Simulation summary

Nb2LiNaO6 in R3 by WC => ΔHf -2.7 eV per atom
PbSi2CGe2 in Imm2 by DFT-PBEsol (remark: doubtful: it includes the strain energy of another functional's geometry) => ΔHf 0.3 eV per atom
AlB7N8 in Cm by PBE+D3(BJ) => ΔHf -1.1 eV per atom
RbLi3O2 in P-3m1 by PBE+D3 (remark: doubtful: it includes the strain energy of another functional's geometry) => ΔHf -1.4 eV per atom
titanium dioxide (TiO2), 2D sheet by TPSS => ΔHf -3.0 eV per atom
Pb2GeSe3 in P-3m1 by DFT (LDA) => ΔHf -0.4 eV per atom
Zr3C2 in P63/mmc by AM05 (remark: doubtful: it includes the strain energy of another functional's geometry) => ΔHf -0.7 eV per atom
Al4CuNi in P4/mmm by DFT-PBE => ΔHf -0.2 eV per atom
hexagonal titanium diboride by DFT-r2SCAN => ΔHf -1.1 eV per atom; vs observed: formation enthalpy -323.8 kJ/mol (298 K)
NaSeH in Pbcm by DFT-r2SCAN (remark: doubtful: it includes the strain energy of another functional's geometry) => ΔHf -0.7 eV per atom; vs observed: NaSeH (phase not stated): formation enthalpy -27.8 kcal/mol (298 K)
MnCrTe2 in P-3m1 by DFT-PBEsol => ΔHf 0.0 eV per atom
Ni2Ge3 in P-3m1 by WC (remark: doubtful: it relaxed to a cell whose proportions differ from the given one's by over 8%) => ΔHf -0.1 eV per atom
LiKO2 in P63/mmc by DFT-PBEsol => ΔHf -1.0 eV per atom
NaCsF2 in P4/mmm by PET-MAD-S 1.6 (machine-learned potential) => ΔHf -2.6 eV per atom
InGaPSb in P3m1 by DFT-PBE => ΔHf -0.1 eV per atom
HfZr3Se8 in P-43m by SevenNet-l3i5 (machine-learned potential) => ΔHf -1.1 eV per atom